Computed values

1. orthorhombic calcium bismuth oxide CaBi2O5 [Cmcm]: HSE calculated VBM–CBM gap 0.00 eV
2. monoclinic Sc-Mg-Bi compound Sc4Mg3Bi [C2/m]: r²SCAN calculated VBM–CBM gap 0.00 eV
3. Cs2ThBr6 [P-3m1]: HSE calculated VBM–CBM gap 5.25 eV
4. monoclinic SiSe2O6 [P21/c]: HSE calculated VBM–CBM gap 6.23 eV
5. monoclinic cobalt manganese oxide CoMn5O12 [C2/m]: r²SCAN+U+rVV10 calculated VBM–CBM gap 1.76 eV
6. trigonal potassium nickel iridium bromide KNiIrBr6 [P312]: HSE calculated VBM–CBM gap 3.13 eV
7. orthorhombic neodymium chromium boride NdCrB4 [Pbam]: r²SCAN (remark: 4f levels left out) calculated VBM–CBM gap 0.00 eV
8. FeRuRh4 [Pmmm]: r²SCAN calculated VBM–CBM gap 0.00 eV
9. monoclinic C11H18O3S2 [P21]: r²SCAN+rVV10 calculated VBM–CBM gap 4.10 eV
10. monoclinic yttrium manganese indium telluride YMnInTe3 [P21/m]: r²SCAN+rVV10 calculated VBM–CBM gap 0.76 eV
11. tetragonal Co-Rh-Ir compound Co2RhIr [I-4m2]: HSE calculated VBM–CBM gap 0.00 eV
12. trigonal Hf2N2S [P-3m1]: r²SCAN calculated VBM–CBM gap 1.20 eV
13. rhombohedral Cs4GeCl6 [R-3c]: HSE calculated VBM–CBM gap 4.74 eV
14. orthorhombic thallium copper oxide TlCu2O2 [Imma]: r²SCAN calculated VBM–CBM gap 0.90 eV
15. Nb3ICl7 [P3m1]: HSE calculated VBM–CBM gap 1.08 eV
16. GePTe [Pnna]: HSE calculated VBM–CBM gap 1.60 eV
17. monoclinic La-Rh-Ag compound La4Rh2Ag5 [P2/m]: r²SCAN calculated VBM–CBM gap 0.00 eV
18. CaPtRhO6 [P-31c]: HSE calculated VBM–CBM gap 0.22 eV
19. monoclinic potassium cerium actinium selenide K3CeAc2Se6 [C2/m]: HSE calculated VBM–CBM gap 3.16 eV
20. hexagonal CmHPo [P-6m2]: HSE calculated VBM–CBM gap 2.07 eV
21. tetragonal Zr-Cu-Zn compound Zr4CuZn [P4/mcc]: r²SCAN calculated VBM–CBM gap 0.00 eV
22. AuPS4 [P-1]: HSE calculated VBM–CBM gap 1.87 eV
23. Pb4HgSe5 [I4/mmm]: HSE calculated VBM–CBM gap 0.00 eV
24. hexagonal cesium yttrium oxide CsYO2 [P63/mmc]: HSE calculated VBM–CBM gap 4.22 eV
25. trigonal PdBaTeO6 [P312]: HSE calculated VBM–CBM gap 3.32 eV
26. tetragonal cesium gallium fluoride CsGaF4 [P4/mmm]: HSE calculated VBM–CBM gap 7.83 eV
27. BaMg30MnO32 [P4/mmm]: HSE calculated VBM–CBM gap 3.99 eV
28. hexagonal SiO2 [P6322]: HSE calculated VBM–CBM gap 7.32 eV [measured: SiO2 (phase not stated): band gap 9.0 eV (indirect)]
29. tetragonal ordered Mg0.8Cd0.2S [I-4m2]: r²SCAN calculated VBM–CBM gap 3.25 eV
30. ScB4 [P4/mbm]: r²SCAN calculated VBM–CBM gap 0.00 eV
31. monoclinic InTlP2S7 [C2]: HSE calculated VBM–CBM gap 2.89 eV
32. monoclinic Sc4Te4Se [C2/m]: HSE calculated VBM–CBM gap 0.00 eV